Relaxed structures from a DFT study of C at the coincidence interface of Cu(111) with two sheets of 2H-MoS2

They can include metastable forms and reference structures, such as a clean host or a free molecule. Learned potentials proposed many of the starting structures, and made any amorphous part.

A slab (Cu113Mo24S48), relaxed in r2SCAN+rVV10 with the first 31 atoms held:
185
Lattice="-10.0695 4.3602 0 1.2587 -10.9005 0 0 0 34.94" pbc="T T F"
S -2.632 -4.004 15.807
S -2.004 -9.453 15.914
S -7.037 -7.277 15.914
S -3.888 -6.866 15.863
S -0.783 -6.52 15.862
S -8.925 -4.731 15.922
S -5.735 -4.347 15.862
S -7.664 -1.823 15.914
S -4.482 -1.485 15.863
S -1.377 -1.145 15.862
S -9.594 0.7 15.863
S -6.408 1.083 15.93
Cu -3.868 -6.248 18.131
Cu -1.297 -6.196 18.132
Cu -5.197 -4.064 18.132
Cu -2.632 -4.004 18.092
Cu -0.07 -3.953 18.131
Cu -3.956 -1.811 18.131
Cu -1.401 -1.752 18.132
Cu -2.593 -8.385 18.216
Cu -6.429 -6.229 18.224
Cu -8.876 -1.82 18.224
Cu -6.445 -1.847 18.216
Cu -7.649 0.378 18.24
Cu -5.176 0.36 18.24
Cu -2.66 0.397 18.224
Cu -6.398 2.511 18.24
Cu -8.926 2.58 18.216
Cu 1.122 -10.512 18.276
Cu -0.074 -8.361 18.276
Cu -7.683 -4.04 18.276
S -3.683 -8.73 6.511
S -0.537 -8.367 6.511
S -8.718 -6.55 6.511
S -5.571 -6.187 6.511
S -2.425 -5.823 6.512
S -7.459 -3.643 6.511
S -4.312 -3.28 6.512
S -1.166 -2.917 6.512
S -9.347 -1.1 6.512
S -6.2 -0.737 6.511
S -3.054 -0.373 6.511
S -8.089 1.807 6.511
Mo -2.005 -9.457 8.068
Mo -7.04 -7.277 8.068
Mo -3.893 -6.914 8.069
Mo -0.746 -6.551 8.069
Mo -8.928 -4.733 8.068
Mo -5.781 -4.37 8.069
Mo -2.634 -4.007 8.07
Mo -7.669 -1.827 8.068
Mo -4.522 -1.463 8.069
Mo -1.375 -1.1 8.069
Mo -9.557 0.717 8.069
Mo -6.41 1.08 8.068
S -3.683 -8.731 9.627
S -0.536 -8.368 9.627
S -8.717 -6.55 9.627
S -5.572 -6.187 9.627
S -2.424 -5.825 9.627
S -7.46 -3.643 9.627
S -4.313 -3.28 9.627
S -1.165 -2.916 9.627
S -9.347 -1.1 9.627
S -6.201 -0.736 9.627
S -3.054 -0.373 9.627
S -8.088 1.807 9.627
S -3.911 -6.929 12.729
S -0.73 -6.565 12.731
S -5.8 -4.371 12.731
S -2.632 -4.004 12.682
S -4.525 -1.434 12.729
S -1.365 -1.077 12.731
S -9.53 0.71 12.729
S -2.006 -9.441 12.759
S -7.047 -7.284 12.759
S -8.925 -4.731 12.772
S -7.653 -1.828 12.759
S -6.408 1.083 12.766
Mo -3.686 -8.723 14.316
Mo -0.538 -8.361 14.322
Mo -8.716 -6.553 14.322
Mo -5.572 -6.181 14.295
Mo -2.429 -5.816 14.251
Mo -7.452 -3.638 14.322
Mo -4.303 -3.273 14.251
Mo -1.163 -2.922 14.251
Mo -9.345 -1.102 14.295
Mo -6.191 -0.731 14.316
Mo -3.047 -0.369 14.295
Mo -8.088 1.802 14.316
Cu -5.136 -6.908 20.232
Cu -2.61 -6.902 20.199
Cu -0.104 -6.9 20.249
Cu -3.885 -4.742 20.157
Cu -1.371 -4.723 20.154
Cu -5.155 -2.577 20.2
Cu -2.647 -2.554 20.154
Cu -0.138 -2.536 20.195
Cu -8.937 -0.36 20.229
Cu -3.899 -0.384 20.228
Cu -1.393 -0.37 20.246
Cu -1.366 -9.089 20.272
Cu -7.678 -6.905 20.275
Cu -8.927 -4.732 20.315
Cu -6.401 -4.748 20.252
Cu -7.669 -2.561 20.276
Cu -6.416 -0.382 20.253
Cu -7.68 1.821 20.252
Cu -5.139 1.812 20.252
Cu -2.633 -5.456 22.247
Cu -3.891 -3.292 22.247
Cu -1.386 -3.286 22.237
Cu -0.122 -9.835 22.311
Cu -3.883 -7.636 22.277
Cu -1.376 -7.64 22.287
Cu -7.662 -5.463 22.316
Cu -5.136 -5.458 22.281
Cu -0.128 -5.455 22.269
Cu -8.931 -3.277 22.318
Cu -6.404 -3.284 22.291
Cu -7.676 -1.097 22.293
Cu -5.155 -1.112 22.274
Cu -2.642 -1.12 22.268
Cu -0.126 -1.111 22.287
Cu -8.943 1.082 22.276
Cu -6.414 1.083 22.287
Cu -3.896 1.068 22.291
Cu -7.664 3.264 22.291
Cu 1.141 -10.566 24.345
Cu -2.638 -8.373 24.337
Cu -0.119 -8.38 24.345
Cu -6.396 -6.19 24.345
Cu -3.888 -6.176 24.347
Cu -1.389 -6.193 24.326
Cu -2.652 -4.027 24.329
Cu -0.137 -4.019 24.326
Cu -3.9 -1.853 24.324
Cu -1.389 -1.851 24.328
Cu -8.933 -1.83 24.341
Cu -6.409 -1.841 24.339
Cu -7.677 0.349 24.336
Cu -5.16 0.342 24.332
Cu -2.645 0.333 24.336
Cu -8.932 2.522 24.334
Cu -6.407 2.537 24.338
Cu -7.66 -4.017 24.354
Cu -5.133 -4.025 24.352
Cu -1.385 -9.116 26.379
Cu -7.662 -6.92 26.378
Cu -5.135 -6.898 26.376
Cu -2.652 -6.907 26.369
Cu -0.135 -6.922 26.374
Cu -8.935 -4.743 26.384
Cu -6.383 -4.744 26.38
Cu -1.417 -4.744 26.362
Cu -7.674 -2.565 26.386
Cu -5.15 -2.588 26.372
Cu -2.66 -2.596 26.363
Cu -0.129 -2.567 26.375
Cu -8.94 -0.381 26.378
Cu -6.421 -0.383 26.38
Cu -3.903 -0.401 26.372
Cu -1.379 -0.392 26.375
Cu -7.674 1.8 26.38
Cu -5.158 1.796 26.381
Cu -0.127 -9.835 28.416
Cu -1.398 -7.651 28.401
Cu -3.9 -7.645 28.403
Cu -7.67 -5.464 28.407
Cu -5.139 -5.459 28.378
Cu -2.67 -5.458 28.361
Cu -0.141 -5.463 28.398
Cu -8.948 -3.287 28.416
Cu -6.415 -3.295 28.406
Cu -3.905 -3.319 28.365
Cu -1.395 -3.296 28.394
Cu -7.689 -1.11 28.418
Cu -5.166 -1.124 28.404
Cu -2.643 -1.126 28.396
Cu -0.12 -1.108 28.412
Cu -8.936 1.077 28.416
Cu -6.417 1.063 28.419
Cu -3.903 1.056 28.413
Cu -7.665 3.255 28.406

A slab (CCu114Mo24S48, net moment 2 μB), relaxed in r2SCAN+rVV10 with the first 31 atoms held:
187
Lattice="-10.0695 4.3602 0 1.2587 -10.9005 0 0 0 34.94" pbc="T T F"
S -2.632 -4.004 15.807
S -2.005 -9.453 15.914
S -7.037 -7.276 15.914
S -3.888 -6.866 15.863
S -0.783 -6.52 15.862
S -8.925 -4.73 15.922
S -5.735 -4.347 15.862
S -7.665 -1.822 15.914
S -4.483 -1.485 15.863
S -1.377 -1.145 15.862
S -9.595 0.7 15.863
S -6.408 1.083 15.93
Cu -3.868 -6.247 18.131
Cu -1.297 -6.195 18.132
Cu -5.197 -4.064 18.132
Cu -2.632 -4.004 18.092
Cu -0.071 -3.953 18.131
Cu -3.956 -1.811 18.131
Cu -1.401 -1.752 18.132
Cu -2.593 -8.385 18.217
Cu -6.429 -6.229 18.224
Cu -8.876 -1.819 18.224
Cu -6.445 -1.847 18.217
Cu -7.65 0.378 18.24
Cu -5.176 0.36 18.24
Cu -2.66 0.397 18.224
Cu -6.398 2.511 18.24
Cu -8.927 2.581 18.217
Cu 1.121 -10.511 18.276
Cu -0.075 -8.361 18.276
Cu -7.684 -4.04 18.276
S -3.632 -8.759 6.31
S -0.566 -8.405 6.31
S -3.051 -0.337 6.31
C -1.997 -9.467 6.514
S -8.7 -6.565 6.476
S -5.54 -6.215 6.455
S -2.418 -5.823 6.478
S -7.478 -3.665 6.455
S -4.3 -3.261 6.456
S -1.168 -2.9 6.456
S -9.358 -1.133 6.455
S -6.201 -0.753 6.476
S -8.052 1.792 6.455
Mo -7.014 -7.295 8.014
Mo -3.876 -6.923 8.039
Mo -0.747 -6.562 8.039
Mo -8.923 -4.752 8.037
Mo -5.773 -4.38 7.997
Mo -2.628 -3.998 8.016
Mo -7.676 -1.848 8.014
Mo -4.519 -1.466 8.038
Mo -1.364 -1.101 8.038
Mo -9.549 0.707 7.997
Mo -6.397 1.063 8.037
Mo -1.997 -9.467 8.566
S -8.69 -6.568 9.576
S -5.565 -6.18 9.574
S -2.419 -5.813 9.577
S -7.436 -3.661 9.573
S -4.32 -3.299 9.574
S -1.141 -2.932 9.574
S -9.341 -1.093 9.574
S -6.21 -0.759 9.576
S -8.094 1.786 9.573
S -3.822 -8.678 9.726
S -0.399 -8.283 9.727
S -3.027 -0.542 9.726
S -3.91 -6.926 12.73
S -0.732 -6.563 12.732
S -5.8 -4.371 12.73
S -2.632 -4.004 12.68
S -4.528 -1.435 12.73
S -1.362 -1.077 12.732
S -9.529 0.71 12.728
S -2.006 -9.441 12.761
S -7.047 -7.285 12.758
S -8.923 -4.733 12.774
S -7.653 -1.828 12.758
S -6.41 1.08 12.767
Mo -3.687 -8.723 14.316
Mo -0.538 -8.361 14.322
Mo -8.714 -6.553 14.324
Mo -5.573 -6.181 14.295
Mo -2.429 -5.815 14.252
Mo -7.452 -3.638 14.322
Mo -4.302 -3.274 14.25
Mo -1.164 -2.923 14.25
Mo -9.345 -1.102 14.295
Mo -6.193 -0.732 14.318
Mo -3.047 -0.37 14.294
Mo -8.088 1.802 14.316
Cu -5.134 -6.909 20.229
Cu -2.609 -6.903 20.197
Cu -0.106 -6.898 20.249
Cu -6.402 -4.747 20.249
Cu -3.885 -4.742 20.153
Cu -1.371 -4.721 20.153
Cu -5.155 -2.578 20.197
Cu -2.646 -2.553 20.152
Cu -0.137 -2.534 20.197
Cu -8.937 -0.358 20.229
Cu -3.898 -0.387 20.229
Cu -1.392 -0.369 20.249
Cu -1.365 -9.09 20.275
Cu -7.675 -6.904 20.276
Cu -8.927 -4.732 20.317
Cu -7.671 -2.561 20.276
Cu -6.416 -0.384 20.253
Cu -7.677 1.822 20.253
Cu -5.137 1.81 20.253
Cu -2.632 -5.456 22.239
Cu -3.89 -3.289 22.24
Cu -1.385 -3.283 22.239
Cu -0.122 -9.834 22.318
Cu -3.881 -7.639 22.276
Cu -1.379 -7.639 22.289
Cu -7.659 -5.46 22.319
Cu -5.136 -5.458 22.272
Cu -0.131 -5.45 22.271
Cu -8.937 -3.274 22.319
Cu -6.407 -3.282 22.29
Cu -7.682 -1.095 22.292
Cu -5.156 -1.116 22.276
Cu -2.64 -1.12 22.27
Cu -0.121 -1.106 22.289
Cu -8.939 1.087 22.276
Cu -6.412 1.078 22.287
Cu -3.894 1.063 22.292
Cu -7.658 3.265 22.292
Cu -2.636 -8.383 24.339
Cu -6.401 -6.193 24.346
Cu -3.888 -6.194 24.327
Cu -1.383 -6.193 24.33
Cu -5.15 -4.014 24.33
Cu -2.637 -4.016 24.315
Cu -0.125 -4.01 24.327
Cu -8.94 -1.826 24.346
Cu -6.419 -1.834 24.339
Cu -3.899 -1.845 24.326
Cu -1.379 -1.842 24.33
Cu -5.158 0.337 24.338
Cu -2.64 0.331 24.345
Cu -7.676 0.35 24.338
Cu -8.925 2.528 24.339
Cu -6.406 2.525 24.338
Cu 1.144 -10.56 24.354
Cu -0.124 -8.379 24.354
Cu -7.672 -4.011 24.354
Cu -1.381 -9.113 26.391
Cu -7.668 -6.925 26.391
Cu -5.15 -6.927 26.386
Cu -2.637 -6.93 26.381
Cu -0.125 -6.925 26.388
Cu -8.932 -4.746 26.395
Cu -6.413 -4.744 26.388
Cu -3.896 -4.746 26.375
Cu -1.381 -4.744 26.375
Cu -7.678 -2.562 26.392
Cu -5.16 -2.566 26.382
Cu -2.64 -2.568 26.375
Cu -0.12 -2.563 26.381
Cu -8.936 -0.38 26.386
Cu -6.419 -0.385 26.387
Cu -3.901 -0.392 26.385
Cu -1.38 -0.39 26.388
Cu -7.671 1.797 26.387
Cu -5.155 1.789 26.387
Cu -0.125 -9.835 28.428
Cu -3.898 -7.654 28.424
Cu -1.384 -7.654 28.424
Cu -7.674 -5.472 28.429
Cu -5.156 -5.472 28.421
Cu -2.641 -5.473 28.416
Cu -0.127 -5.47 28.421
Cu -8.937 -3.291 28.428
Cu -6.418 -3.291 28.425
Cu -3.901 -3.293 28.416
Cu -1.384 -3.292 28.416
Cu -7.679 -1.11 28.426
Cu -5.161 -1.114 28.424
Cu -2.643 -1.116 28.421
Cu -0.123 -1.113 28.424
Cu -8.936 1.07 28.424
Cu -6.418 1.068 28.426
Cu -3.901 1.064 28.426
Cu -7.673 3.249 28.426
